DFT results

We ran r²SCAN+rVV10//rev-vdW-DF2 on the surface reaction C$_{2}$H$_{5}$* + O* ⟶ C$_{2}$H$_{4}$* + OH* on the W(110) slab (remark: the same calculation in rev-vdW-DF2 missed its lab check) and found that its activation energy relative to the separately adsorbed reactants is 1.35 eV.
We ran optB88-vdW//rev-vdW-DF2 on the surface reaction CCHCH$_{2}$CCCH$_{2}$CH$_{2}$CO* + O* ⟶ CCHCHCCCH$_{2}$CH$_{2}$CO* + OH* on the Ir(211) slab (remark: the same calculation in rev-vdW-DF2 missed its lab check) and found that its activation energy relative to the separately adsorbed reactants is 1.38 eV.
When the reaction AlH3* + CoCl2* → AlH3Cl* + CoCl* on Al/Co-terminated CoAl(110) is calculated with r²SCAN+rVV10//rev-vdW-DF2 (remark: the same calculation in rev-vdW-DF2 missed its lab check; the energy of spin polarization is rev-vdW-DF2's; the program warned about an electronic state; may be too high, as its change with spin is borrowed; only an estimate, as no saddle converged; the slab's lower magnetic state isn't used), the activation energy relative to the separately adsorbed reactants is 0.17 eV.
We ran r²SCAN+rVV10//rev-vdW-DF2 on the reaction Ru(EtCp)2* + H* → Ru(EtCp)* + EtCpH* on Ru(0001) (EtCpH: 1-ethylcyclopentadiene) (remark: the same calculation in rev-vdW-DF2 missed its lab check; the path may rise further; only an estimate, as no saddle converged) and found that its activation energy relative to the separately adsorbed reactants is 1.54 eV.
We ran rev-vdW-DF2 on the conversion of hexafluoroacetylacetonate and CH$_{3}$CH$_{2}$OH to hexafluoroacetylacetone (enol) and CH$_{3}$CH$_{2}$O on copper (111) (all species adsorbed) (Hhfac: hexafluoroacetylacetone (enol), hfac: hexafluoroacetylacetonate) (remark: this method missed its lab check; a lower minimum lies just before the saddle) and found that its activation energy relative to the separately adsorbed reactants is 0.33 eV.
When the reaction Mo(N(CH3)2)4* + H* → Mo(N(CH3)2)3* + HN(CH3)2* on Mo(110) is calculated with RPBE//rev-vdW-DF2, the activation energy relative to the separately adsorbed reactants is 1.33 eV.
We ran r²SCAN+rVV10//rev-vdW-DF2 on the surface reaction C$_{2}$H$_{5}$* + O* ⟶ C$_{2}$H$_{4}$* + OH* on the Rh(111) slab (remark: the same calculation in rev-vdW-DF2 missed its lab check; the slab's lower magnetic state isn't used) and found that its activation energy relative to the separately adsorbed reactants is 1.05 eV.
We ran r²SCAN+rVV10//rev-vdW-DF2 on the surface reaction AlH(CH$_{3}$)$_{2}$I* + TaI$_{4}$* ⟶ Al(CH$_{3}$)$_{2}$I* + TaHI$_{4}$* on the Al-terminated Al$_{3}$Ta(110) slab (remark: the same calculation in rev-vdW-DF2 missed its lab check; close to its periodic image, so may depend on the cell's size; only an estimate, as no saddle converged; further bonds break past the saddle) and found that its activation energy relative to the separately adsorbed reactants is 1.37 eV.
When AlI* + H* → Al* + HI* on Al/Ni-terminated NiAl(110) is calculated with optB88-vdW//rev-vdW-DF2 (remark: the same calculation in rev-vdW-DF2 missed its lab check; only an estimate, as no saddle converged), the activation energy relative to the separately adsorbed reactants is 2.15 eV.
We ran rev-vdW-DF2 on the reaction H2* + Cl* → HCl* + H* on Si-terminated hexagonal MoSi2(10-11) (remark: this method missed its lab check; the surface itself rearranges) and found that its activation energy relative to the separately adsorbed reactants is 1.17 eV.
When the AlH(CH3)2Cl* + RhCl2* → Al(CH3)2Cl* + RhHCl2* step on the (110) surface of RhAl with mixed Al/Rh termination is calculated with optB88-vdW//rev-vdW-DF2 (remark: the same calculation in rev-vdW-DF2 missed its lab check; a bond is so stretched that an adsorbate may be little more than its pieces; close to its periodic image, so may depend on the cell's size; only an estimate, as no saddle converged; further bonds break past the saddle), the activation energy relative to the separately adsorbed reactants is 0.74 eV.
When the step in which adsorbed IrCl(CO)$_{3}$ and adsorbed AlH$_{2}$ react to give adsorbed Ir(CO)$_{3}$ and adsorbed AlH$_{2}$Cl on Al/Ir-terminated IrAl(110) is calculated with r²SCAN+rVV10//rev-vdW-DF2 (remark: the same calculation in rev-vdW-DF2 missed its lab check; a bond is so stretched that an adsorbate may be little more than its pieces; the barrier may be far too high, as the path may not begin at the reactant's lowest pose; only an estimate, as no saddle converged), the activation energy relative to the separately adsorbed reactants is 1.16 eV.
We ran rev-vdW-DF2 on Ti(NH)F* + H* → Ti(NH)* + HF* on TiN(100) (N/Ti termination) (remark: this method missed its lab check; freeing the products takes more than this barrier; a reactant or product has no intact minimum) and found that its activation energy relative to the separately adsorbed reactants is 2.27 eV.
When the elementary step AlI$_{3}$* + CuI* → AlI$_{4}$* + Cu* on Al-terminated θ-CuAl$_{2}$(001) is calculated with RPBE//rev-vdW-DF2 (remark: further bonds break past the saddle), the activation energy relative to the separately adsorbed reactants is 1.10 eV.
We ran r²SCAN+rVV10//rev-vdW-DF2 on H$_{2}$(ads) + I(ads) → HI(ads) + H(ads) on Al/Sc-terminated Al$_{3}$Sc(111) (remark: the same calculation in rev-vdW-DF2 missed its lab check; a lower path, on which other bonds change too, may exist) and found that its activation energy relative to the separately adsorbed reactants is 1.62 eV.
We ran RPBE//rev-vdW-DF2 on the reaction Si3H8* + Cl* → SiH3SiH2SiH2* + HCl* on Si-terminated ZrSi2(021) (axes c < a < b) (remark: a pose with a barely broken bond is lower; a lower minimum lies just before the saddle; probably too high; only an estimate, as no saddle converged; further bonds break past the saddle) and found that its activation energy relative to the separately adsorbed reactants is 0.81 eV.